Simulation summary

Crystal & Space group & System & Method & Remark & Result \\
\hline
2H-WSe2 & P63/mmc & Nb on W's site, 2H polytype, at the measured lattice, charge -1, atom: Se with 2 W at 2.53 Å and 1 Nb at 2.56 Å, 2.6 Å from the defect & PBEsol ΔSCF on r2SCAN geometries & such values missed their lab check, which had only other elements & Se 3d binding energy shift with respect to the pristine bulk -0.61 eV \\
diamond cubic Si & Fd-3m & Al on Si's site next to Se on Si's site, charge +1, atom: Se with 3 Si at 2.48 Å and 1 Al at 2.57 Å, part of the defect & HSE06 ΔSCF on r2SCAN geometries & such values missed their lab check, which had only other elements; one k-point can split like atoms by about 0.3 eV; less sure, as charge may have moved towards the hole & Se 3d BE shift referenced to the selenium-on-silicon defect with charge 0 0.95 eV \\
HfO$_2$ (amorphous) on WSe$_2$ (monolayer) & - & Se atom (bonded to 3 W at 2.51 to 2.53 Å and 1 Hf at 3.33 Å; 1.6 Å into the monolayer WSe2 from the interface) in a stack & r2SCAN ΔSCF on HSE06+D3(BJ) geometries & atoms' shifts narrowly missed their lab check; one small model of the interface & core-level Se 3d binding-energy shift (relative to the mean line inside the monolayer WSe2) 0.22 eV \\